Calculated properties

DD-PBE0 on HSE06 geometries run on wurtzite AlN in P63mc, Zn on Al's site next to Zr on Al's site, charge -1, spin 1/2, about Cs symmetry, nucleus: Zn with 4 N at 1.99 to 2.06 Å, part of the defect, 2.87 Å from the atom with the most spin (remark: the isotropic part lacks core polarization) finished: ⁶⁷Zn Fermi contact parameter a = -1.22 MHz, ⁶⁷Zn anisotropic hyperfine constant b (A∥ = a + 2b) = -0.82 MHz